DFT results

When an ordered monolayer of the phosphonic acid C7H9O3P (R-PO(OH)2 → RPO3H* + H*, R = benzyl, H* on a surface anion) on bare monoclinic HfO2(001) (2.53 molecules per nm², 2 per cell) is calculated with rev-vdW-DF2 (remark: not checked against measurements; the surface may rebuild to a lower form; protons moved, so the layer isn't quite the equation's product; includes a rearrangement of the surface), the average reaction energy per adsorbate (uncoated surface and gas as reference, negative = favourable) is -4.18 eV and the energy change per unit area on reaction of the gas with the uncoated surface (negative if energy is released) is -10.6 eV/nm².
We ran optB88-vdW on rev-vdW-DF2 geometries on an ordered monolayer of the carboxylic acid C13H26O2 (R-COOH → RCOO* + H*, R = dodecyl, H* on a surface anion) on bare AlN(10-10) (4.32 molecules per nm², 2 per cell) (remark: not checked against measurements) and found that its average reaction energy per adsorbate (uncoated surface and gas as reference, negative = favourable) is -5.41 eV.
We ran r²SCAN+rVV10 on rev-vdW-DF2 geometries on an ordered monolayer of the amine C6H7N (R-NH2 → RNH2*, R = phenyl) on bare (111)-oriented gold surface (4.58 molecules per square nanometre, with 2 in the computational cell) (remark: not checked against measurements; without the herringbone reconstruction; no molecule is bonded to the surface) and found that its average reaction energy per adsorbate (uncoated surface and gas as reference, negative = favourable) is -0.86 eV.
We ran optB88-vdW on rev-vdW-DF2 geometries on an ordered monolayer of the phosphonic acid C7H9O3P (R-PO(OH)2 → RPO3H* + H*, R = benzyl, H* on a surface anion) on adsorbate-free rutile-type SnO2(110) (4.66 molecules per square nanometre, with 2 in the computational cell) (remark: not checked against measurements; sensitive to the slab's thickness; not every molecule is bonded to the surface; a proton has passed between the heads, so the equation gives their average form) and found that its average reaction energy per adsorbate (uncoated surface and gas as reference, negative = favourable) is -3.12 eV.
We ran rev-vdW-DF2 on an ordered monolayer of the phosphonic acid C12H27O3P (R-PO(OH)2 → RPO3* + H2, R = dodecyl) on pristine (110) face of NiAl (4.33 molecules per square nanometre, with 1 in the computational cell) (remark: not checked against measurements) and found that its average reaction energy per adsorbate (uncoated surface and gas as reference, negative = favourable) is -3.09 eV, its energy change per unit area on reaction of the gas with the uncoated surface (negative if energy is released) is -13.4 eV/nm² and its substrate work function before coating is 4.95 eV.
When an ordered monolayer of the sulfonic acid C4H10O3S (R-SO3H → RSO3* + H*, R = butyl, H* on a surface anion) on bare GaN(10-10) (3.04 molecules per nm², 1 per cell) is calculated with optB88-vdW on rev-vdW-DF2 geometries (remark: not checked against measurements), the average reaction energy per adsorbate (uncoated surface and gas as reference, negative = favourable) is -4.39 eV.
We ran optB88-vdW on rev-vdW-DF2 geometries on an ordered monolayer of the thiol C10H5F17S (R-SH → RS* + ½ H2, R = 1H,1H,2H,2H-perfluorodecyl) on bare (111)-oriented aluminum surface (2.9 molecules per square nanometre, with 1 in the computational cell) (remark: not checked against measurements; a thicker slab binds a little more weakly) and found that its average reaction energy per adsorbate (uncoated surface and gas as reference, negative = favourable) is -2.32 eV.
When an ordered monolayer of the carboxylic acid C13H26O2 (R-COOH → RCOO* + H*, R = dodecyl, H* on a surface anion) on pristine (110) face of RuO2 (5.1 molecules per square nanometre, with 2 in the computational cell) is calculated with r²SCAN+rVV10 on rev-vdW-DF2 geometries (remark: not checked against measurements; r2SCAN+rVV10's magnetism here may be an artefact; not every molecule is bonded to the surface; protons moved, so the layer isn't quite the equation's product; without spin, though the layer may be magnetic), the average reaction energy per adsorbate (uncoated surface and gas as reference, negative = favourable) is -2.84 eV.
When an ordered monolayer of the alcohol C4H10O (R-OH → RO* + H*, R = butyl, H* on a surface anion) on bare hexagonal La2O3(0001) (2.99 molecules per nm², 2 per cell) is calculated with rev-vdW-DF2 (remark: not checked against measurements; includes a rearrangement of the surface), the average reaction energy per adsorbate (uncoated surface and gas as reference, negative = favourable) is -1.38 eV and the energy change per unit area on reaction of the gas with the uncoated surface (negative if energy is released) is -4.1 eV/nm².
We ran optB88-vdW on rev-vdW-DF2 geometries on an ordered monolayer of the carboxylic acid C7HF5O2 (R-COOH → RCOO* + ½ H2, R = pentafluorophenyl) on bare (111)-oriented platinum surface (3.75 molecules per square nanometre, with 2 in the computational cell) (remark: not checked against measurements) and found that its average reaction energy per adsorbate (uncoated surface and gas as reference, negative = favourable) is -0.97 eV.
When an ordered monolayer of the carboxylic acid C12H24O3 (R-COOH → RCOO* + ½ H2, R = 11-hydroxyundecyl) on bare (110)-oriented tantalum surface (5.21 molecules per square nanometre, with 2 in the computational cell) is calculated with rev-vdW-DF2 (remark: not checked against measurements; a carboxylate has bent over, and binds through its carbon too), the average reaction energy per adsorbate (uncoated surface and gas as reference, negative = favourable) is -4.11 eV and the energy change per unit area on reaction of the gas with the uncoated surface (negative if energy is released) is -21.4 eV/nm².
We ran optB88-vdW on rev-vdW-DF2 geometries on an ordered monolayer of the phosphonic acid C2H7O3P (R-PO(OH)2 → RPO3H* + ½ H2, R = ethyl) on pristine (110) face of RuAl (3.99 molecules per square nanometre, with 1 in the computational cell) (remark: not checked against measurements; r2SCAN+rVV10's magnetism here may be an artefact) and found that its average reaction energy per adsorbate (uncoated surface and gas as reference, negative = favourable) is -2.28 eV.
When an ordered monolayer of the phosphonic acid C7H9O3P (R-PO(OH)2 → RPO3H* + ½ H2, R = benzyl) on bare (0001)-oriented ruthenium surface (3.17 molecules per square nanometre, with 1 in the computational cell) is calculated with BEEF-vdW on rev-vdW-DF2 geometries (remark: not checked against measurements), the average reaction energy per adsorbate (uncoated surface and gas as reference, negative = favourable) is -1.72 eV and the substrate work function before coating is 5.23 eV.
When an ordered monolayer of the silanetriol C11H27NO3Si (O-H* + R-Si(OH)3 → O-Si(OH)2R* + H2O, R = 11-aminoundecyl) on hydroxylated α-Al2O3(0001), with 15.3 bridging OH per nm² (5.11 molecules per nm², 1 per cell) is calculated with rev-vdW-DF2 (remark: not checked against measurements; the silanes aren't cross-linked), the average reaction energy per adsorbate (uncoated surface and gas as reference, negative = favourable) is -0.89 eV and the energy change per unit area on reaction of the gas with the uncoated surface (negative if energy is released) is -4.6 eV/nm².
When an ordered monolayer of the alkyne C12H5F17 (R-C≡CH → RCC* + ½ H2, R = 1H,1H,2H,2H-perfluorodecyl) on bare (0001)-oriented cobalt surface (3.81 molecules per square nanometre, with 2 in the computational cell) is calculated with r²SCAN+rVV10 on rev-vdW-DF2 geometries (remark: not checked against measurements), the average reaction energy per adsorbate (uncoated surface and gas as reference, negative = favourable) is -2.92 eV and the substrate work function before coating is 5.12 eV.
When an ordered monolayer of the alkene C10H20 (C-H* + R-CH=CH2 → C-CH2CH2R*, R = octyl) on diamond(111), with one H on each top C atom (3.65 molecules per nm², 1 per cell) is calculated with optB88-vdW on rev-vdW-DF2 geometries (remark: not checked against measurements), the average reaction energy per adsorbate (uncoated surface and gas as reference, negative = favourable) is -1.12 eV.
When an ordered monolayer of the phosphonic acid C6H6F9O3P (R-PO(OH)2 → RPO3H* + ½ H2, R = 1H,1H,2H,2H-perfluorohexyl) on bare (100)-oriented copper surface (3.16 molecules per square nanometre, with 1 in the computational cell) is calculated with rev-vdW-DF2 (remark: not checked against measurements), the average reaction energy per adsorbate (uncoated surface and gas as reference, negative = favourable) is -1.86 eV, the energy change per unit area on reaction of the gas with the uncoated surface (negative if energy is released) is -5.9 eV/nm² and the substrate work function before coating is 4.81 eV.
We ran r²SCAN+rVV10 on rev-vdW-DF2 geometries on an ordered monolayer of the carboxylic acid C5H10O2 (R-COOH → RCOO* + ½ H2, R = butyl) on bare (110)-oriented niobium surface (3.72 molecules per square nanometre, with 2 in the computational cell) (remark: not checked against measurements; a carboxylate has bent over, and binds through its carbon too) and found that its average reaction energy per adsorbate (uncoated surface and gas as reference, negative = favourable) is -3.78 eV.